Q: What does HSE06 hybrid DFT give for hydrogen on oxygen's site in a stack of monoclinic HfO₂(010) sandwiched between TiN(001) electrodes with 7.5 more oxygen atoms per nm² (site coordinated to 1 Hf and 1 Ti, 2.0 Å from the electrode's surface plane at interface 1, 9.4×10¹³ cm⁻²) (remark: one site in one model; the defect moves or rebonds away from this site; includes a wider rearrangement of the stack; not checked against measurements)?
A: The formation energy at the electrode's Fermi level (against H2 molecules and O2 molecules) is 1.88 eV.